Computed values

cleavage of the Si-N bond in Si(NH₂)(OH)₂-N(SiH₃)₂ (Si3N4 cluster model) by aqueous HF in the presence of H₃PO₄, explicit solvation by 3 extra waters, 1 molar etchant in preassociated form, associative channel
functional: ωB97M-V/C-PCM//B3LYP-D4
remark: this method missed its lab check; probably overstates the barrier, as another protonated group would leave first; ωB97M-V's Si-N barriers are far below those from measured etch rates
Gibbs free energy barrier at 25 °C (largest rise from the reactants or any preceding minimum): 28.8 kJ/mol
log10 of the Eyring rate constant per bond (s⁻¹) at 25 °C and 1 M preassociated etchant: 7.7

surface-hydroxylated m-HfO₂(-111) (2.3 OH_t and 2.3 OH_br per nm²), Zn atom (bonded to 2 O of the surface) of the adsorbed product of the step O-H* + O-ZnEt* → (O)2Zn* + C2H6 (earlier: ZnEt2 binds at O-H and loses Et as C2H6), areal coverage of 0.76 per square nanometer
functional: PBEsol ΔSCF on r²SCAN+rVV10 geometries
remark: not checked against measurements; the product may have lower forms
Zn 2p3/2 binding-energy shift from the gas-phase ZnEt2 reference (Zn bonded to 2 C): -0.52 eV

beta-silicon nitride, pair made of a nitrogen-site vacancy and substitutional hafnium on the silicon site (V_N–Hf_Si), on N bonded to 3 Si at 1.73 Å on average, magnetization 0 μB per cell at charge -1 and 1 μB per cell at charge -2, not the lowest-energy form at charge -2
functional: DFT-HSE06
remark: such values missed their lab check
Franck–Condon relaxation energy in charge state -1 after a vertical transition from charge state -2: 0.66 eV
Huang–Rhys factor S for relaxation in charge state -1 from the geometry of charge state -2: 12
effective phonon energy at charge -1, -1/-2 configuration coordinate: 44 meV
Franck–Condon relaxation energy in charge state -2 after a vertical transition from charge state -1: 0.64 eV
Huang–Rhys factor S for relaxation in charge state -2 from the geometry of charge state -1: 11
effective phonon energy at charge -2, -1/-2 configuration coordinate: 44 meV

bixbyite indium oxide in No. 206, substitutional silver on the indium site (Ag_In), energetically preferred configuration in each charge state
functional: DD-r²SCAN
remark: not checked against measurements
lowest eigenvalue of the elastic dipole tensor in charge state 0 (positive for lattice expansion): -4.4 eV
P_2 (q = 0), elastic dipole tensor eigenvalue with P_1 ≤ P_2 ≤ P_3 (positive for expansion): 2.0 eV
elastic dipole tensor, max. principal value (q = 0, > 0 for expansion): 5.3 eV

reaction Ir(C2H4)2(acac)* → Ir(C2H4)(acac)* + C2H4* on Ir(211) precovered with 7.7 CO per nm², 1.82 nm² cell, acac: acetylacetonate
functional: rev-vdW-DF2
remark: this method missed its lab check on clean surfaces' barriers; DFT didn't follow the whole path
reaction barrier measured from the adsorbed reactant: 1.21 eV
saddle-point energy with respect to the gaseous reactant: 0.28 eV

indium zinc oxide (amorphous, 1 In per 5 Zn), metal with a share of the trapped electrons at interstitial H (charge -1; with two electrons trapped on metals)
functional: r²SCAN ΔSCF
remark: not checked against measurements; a learned potential made the glass; most sites may ionize in a larger cell; some sites include a lasting rearrangement of the glass; most sites are probably less stable than at charge +1
1σ spread of the Zn 2p core-level binding-energy shift over 30 sites where that atom is Zn: 0.28 eV

2H-WS2 in P63/mmc, C on S's site next to a vacancy of W, 2H polytype, at the measured lattice, charge -2, C1 symmetry, local vibrational mode: the highest of 4
functional: DFT-r2SCAN
fractional contribution of the defect's carbon atom to the kinetic energy of the mode: 0.89
mode kinetic energy fraction on S at 1.80 Å from the defect's C: 0.06
mode kinetic energy fraction on S at 1.79 Å from the defect's C: 0.04
inclination to the c axis of the motion of the carbon atom in the defect: 85 °

amorphous InGaZnO4 of low density (5.24 g/cm³), O atom (neighbours Zn at 1.98 Å (which has 4 O), Zn at 1.99 Å (4 O), In at 2.20 Å (3 O), In at 2.30 Å (6 O); 5.43 Å from the defect) at an O vacancy holding one H (charge 0; as H on metal; the missing O was bonded to 2 Ga and 1 Zn; nearest metals Zn at 1.8 Å, Ga at 2.0 Å, Ga at 2.8 Å, Ga at 3.7 Å and Ga at 4.0 Å)
functional: HSE06 on r²SCAN geometries
remark: not checked against measurements; a learned potential made the glass; this form is never the stable one in HSE06
Fermi contact coupling A_iso of ¹⁷O: -80.0 MHz
principal ¹⁷O hyperfine coupling constant of smallest magnitude: -68.0 MHz
¹⁷O HFC tensor principal value of intermediate magnitude: -69.0 MHz
principal value of A(¹⁷O) with the largest magnitude: -103 MHz

CH₃CH(CH₃)OH(ads) → CH₃C(CH₃)OH(ads) + H(ads) on acetylacetonate-covered Ru(0001) (2.5 ligands/nm²), 1.59 nm² cell, acac: acetylacetonate
functional: rev-vdW-DF2
remark: the barrier may be too high, as the path starts above the reactants' lowest state
r(C···H) of the scissile bond in the transition structure: 1.54 angstrom
TS imaginary mode frequency with a frozen slab (absolute value): 965 cm^-1
transition-state net Bader charge of the adsorbate: -0.13 e
ΔE_ZPE‡ for the forward reaction: -0.21 eV

bare MgO(100), one impact of a neutral 25 eV Ar atom, incident along the normal, aimed at a point 0.1 Å from the highest Mg atom, on a line that passes 0.10 Å from Mg at the top and 0.09 Å from O 2.1 Å below the top, slab at 0 K, depths below the host's highest atom, negative above it
functional: r²SCAN molecular dynamics
remark: one trajectory, not a mean
distance from the projectile to the nearest atom at 61.1 fs: 2.23 angstrom
distance from the projectile to the nearest atom at 83.2 fs: 2.24 angstrom
distance from the projectile to the nearest atom at 100.2 fs: 2.66 angstrom
distance from the projectile to the nearest atom at 115.2 fs: 3.07 angstrom
distance from the projectile to the nearest atom at 130.1 fs: 3.48 angstrom
distance from the projectile to the nearest atom at 145.1 fs: 4.01 angstrom

the reaction Ni(EtCp)2(g) + 5/3 (CH3)2NNH2(g) → Ni(s) + 7 C2H4(g) + 10/3 HCN(g)
functional: rev-vdW-DF2
remark: this method missed its lab check, putting depositions too far uphill
ΔE_rxn (electronic): 6.41 eV
reaction free energy at 200 °C with each gas at 1 bar: -0.32 eV
reaction free energy at 300 °C with each gas at 1 bar: -1.57 eV
reaction free energy at 400 °C with each gas at 1 bar: -2.80 eV

entrance-channel complex of the gas-phase CuI + Si₂Cl₆ → Cu(SiCl₃) + SiCl₃I silylation, singlet state
functional: ωB97M-V//ωB97X-D3(BJ)
remark: not checked against measurements
298 K enthalpy referenced to the isolated reactants: -67.5 kJ/mol

product-complex minimum on the gas-phase potential energy surface for the protolysis RuH(O)F₃ + H₂ → RuH₂(O)F₂ + HF, singlet state
functional: PW6B95-D3(BJ)//ωB97X-D3(BJ)
remark: not checked against measurements; a species has a lower, rearranged form
298 K enthalpy referenced to the isolated reactants: -71.3 kJ/mol

glassy SnO₂, reaction Sn-O + HCl → Sn-Cl + H-O of one molecule with one Sn-O bond, final state of the reaction at one typical site: 2.07 Å bond, attacked Sn with 5 O neighbors, leaving O with 3 Sn neighbors, angles to the bond 113° and 128°
functional: r²SCAN+rVV10
remark: a learned potential made the glass; other bonds change too; the molecule falls apart with no barrier; the attacked bond doesn't fully break
partial charge of the attacked tin from Bader analysis: 2.45 e
leaving O Bader charge: -1.32 e
AIM charge on the chlorine atom from the reactant molecule: -0.58 e
Bader charge on the transferred H atom: 0.65 e

chlorine-passivated Si₀.₅Ge₀.₅(100)-2×1 surface (one Cl on each dimer atom), O atom (in O3Ru; bonded to Ru, and to 2 Si of the surface) of reacted RuO4 (split into O2Ru (on Ge and Si), O (on Ge and Si) and O (on Si)), areal coverage of 0.82 per square nanometer
functional: r²SCAN ΔSCF on r²SCAN+rVV10 geometries
remark: its lab check passed, but had no case like this; one random arrangement of the alloy; other products may be lower
O 1s core ionization energy (relative to the vacuum level of the surface with no adsorbate, calibrated using one experimental peak): 537.96 eV

antiparallel bilayer of boron phosphide on MoS2 sliding from AbA Ba to AbA Cb stacking, registry given bottom first, anions in caps, strained to a shared lattice constant a
functional: rev-vdW-DF2
remark: not checked against measurements
peak interlayer shear stress (out of AbA Cb stacking): 607 MPa